{"formula": "orthorhombic BaSiOTeSe", "sg": "P212121", "xc": "HSE06+D3", "E_f [eV/atom]": -1.9}
{"formula": "orthorhombic BaPt3ZnAl4", "sg": "Cmcm", "xc": "DFT (PBEsol)", "E_f [eV/atom]": -0.8}
{"formula": "monoclinic Tl3MnFeS4", "sg": "C2", "xc": "DFT (r2SCAN)", "E_f [eV/atom]": -0.7}
{"formula": "orthorhombic TiNb2Au", "sg": "Ama2", "xc": "DFT (r2SCAN)", "E_f [eV/atom]": -0.2}